Calculated properties

orthorhombic Pd₈Zn₂In (#71) by r2SCAN => colour CIELAB (L*) 82, colour CIELAB (a*) -1, colour CIELAB (b*) 2, colour CIELAB (C*) 2
orthorhombic La₃PdAu₂Hg₂In (#38) by r2SCAN => resistivity times mean free path along worst axis 24.2 ×10⁻¹⁶ Ω m²
LaYMgIn (F-43m) by r2SCAN => wavelength (dip in reflectance) 500 nm, reflectance (dip in reflectance) 55 %
orthorhombic Ba₆Zn₂Ga (#69) by r²SCAN+rVV10 => bulk modulus 16 GPa
triclinic Li₅Cr₃(PO₄)₄ (#1) by r²SCAN+U => nearest neighbours (P–O) 1.51 Å, nearest neighbours (Li–O) 1.89 Å, nearest neighbours (Cr–O) 1.93 Å
C30H44P2PtS2 (P-1) by r²SCAN+rVV10 => field gradient Vzz (P) -5.54 ×10²¹ V/m², field gradient's asymmetry (P) 0.09, field gradient Vzz (S) -23.5 ×10²¹ V/m², field gradient's asymmetry (S) 0.76, quadrupole coupling size (S) 39.5 MHz, highest NQR line (S) 21.6 MHz
Mg3PdCu2In3 (P-62m) by r2SCAN => mean Bader charge (Mg) 1.55 e, mean Bader charge (Pd) -2.01 e, mean Bader charge (Cu) -0.71 e, mean Bader charge (In) -0.41 e
orthorhombic Sr₂MnAlSe₅ (#36) by r²SCAN+rVV10 => magnetisation 0.21 T, spin polarisation at Fermi level 100 %
Ba6Mg7H26 (Immm) by r2SCAN => shear modulus 27.4 GPa, Young's modulus 66.8 GPa, Poisson ratio 0.22, density 3.31 g/cm³, hydrostatic bulk modulus 39.1 GPa, universal anisotropy index 0.80
monoclinic LiTlSnS₂ (#12) by r²SCAN+rVV10 shifted to the HSE06 gap => refractive index at long wavelengths 2.98, electronic permittivity 8.89, refractive index at 589 nm 3.56, birefringence at long wavelengths 0.330, birefringence at 589 nm 0.542, onset of direct absorption at 1 per μm 0.94 eV
RbCaCdBr5 (C2/c) by r²SCAN+rVV10 => quadrupole coupling size (Ca) 2.31 MHz, highest NQR line (Ca) 0.493 MHz, field gradient Vzz (Cd) -4.04 ×10²¹ V/m², field gradient's asymmetry (Cd) 0.54
SrYZn4 (P6/mmm) by r2SCAN => plasma frequency 3.95 eV, rms Fermi velocity 5.16 ×10⁵ m/s, resistivity times mean free path 17.8 ×10⁻¹⁶ Ω m², lowest plasma frequency 2.82 eV, highest plasma frequency 4.41 eV, resistivity times mean free path along best axis 15.0 ×10⁻¹⁶ Ω m²
CaScIn2 (Fm-3m) by r2SCAN => plasma frequency 4.48 eV, rms Fermi velocity 6.16 ×10⁵ m/s, resistivity times mean free path 15.8 ×10⁻¹⁶ Ω m²
Y3Mg3IrPt2 (P-62m) by r2SCAN => shear modulus 31.3 GPa, Young's modulus 84.4 GPa, Poisson ratio 0.35, density 8.08 g/cm³, hydrostatic bulk modulus 92.7 GPa, universal anisotropy index 0.15
tetragonal YIr₃P (#107) by r2SCAN => states at the Fermi level 0.51 per eV per atom
hexagonal RbKSc₂S₄ (#187) by r2SCAN => electron mass (in the ab plane) 0.69 m_e, electron mass (along c) 1.0 m_e
tetragonal WCrRh₆ (#123) by r2SCAN => colour CIELAB (L*) 86, colour CIELAB (a*) 0.00, colour CIELAB (b*) 2, colour CIELAB (C*) 2
Bi3InS6 (R3m) by r²SCAN+rVV10 => gap slope with pressure -137 meV/GPa, calculated gap slope with log volume 4.20 eV, calculated least direct gap slope with log volume 4.20 eV, hydrostatic bulk modulus 30.8 GPa
SrPa4O10 (I4/mmm) by r2SCAN => interband ε2 (3 eV) 0.14, interband ε2 (5 eV) 4.9
PuTcF7 (P21) by r²SCAN+U => electrons per atom (filled shells, Pu 6d) 0.9, band centre from the valence band top (filled shells, Pu 6d) -6.13 eV, electrons per atom (filled shells, Pu 5f) 5.1, band centre from the valence band top (filled shells, Pu 5f) -0.60 eV, electrons per atom (filled shells, Tc 4d) 4.5, band centre from the valence band top (filled shells, Tc 4d) -4.70 eV
orthorhombic GeH₂SI₂ (#36) by r²SCAN+rVV10 => volume 28.8 Å³/atom
monoclinic Ba₂RuIr₃O₁₂ (#8) by r2SCAN => net magnetic moment 0.00 μB/atom
orthorhombic CaPd₆Ag₆ (#71) by r2SCAN => absorption of a small sphere in water (400 to 700 nm) 23 μm²/μm³, absorption of a small sphere in water (700 to 1350 nm) 5.6 μm²/μm³
monoclinic AgBi₂F₈ (#12) by r2SCAN => formation energy -2.18 eV/atom